formula & symmetry & case & method & remark & result \\
\hline
orthorhombic FeSe & Cmme & +0.75% biaxial strain in the (001) plane & HSE06 & - & max. atomic spin moment ms 3.188 μB \\
SmCo2Al3 & P6/mmm & +0.5% biaxial strain in the (0001) plane & PBEsol & - & max. atomic spin moment ms 5.387 μB; average in-plane stress (tensile positive) 0.714 GPa \\
orthorhombic TiCrO3F2 & Cmcm, no. 63 & - & r²SCAN & - & max. atomic spin moment ms 2.360 μB \\
tetragonal CdMnTe2 & I-42d, no. 122 & at p = 1.5 GPa & SCAN & - & max. atomic spin moment ms 4.365 μB \\
hexagonal YCr2Ni3 & P6/mmm, no. 191 & - & PBE & - & max. atomic spin moment ms 2.550 μB \\
TiCl2 & Fm-3m & - & PBE & - & max. atomic spin moment ms 1.636 μB \\
orthorhombic Na3CuVO4 & Cmcm, no. 63 & - & r²SCAN & - & max. atomic spin moment ms 0.550 μB \\
spinel ZnCr2S4 & - & - & revPBE & - & max. atomic spin moment ms 2.700 μB \\
CeO & R3m & at 3 GPa & PBEsol & not the ground state & max. atomic spin moment ms 0.786 μB \\
tetragonal La2Ni2Cu4P5 & I4/mmm, no. 139 & - & PBE & - & max. atomic spin moment ms 0.000 μB \\
Na2NiC2O6 & R-3 & - & PBE+U & - & max. atomic spin moment ms 1.810 μB \\
orthorhombic CsZnCrF6 & Imma, no. 74 & - & r²SCAN & - & max. atomic spin moment ms 2.870 μB \\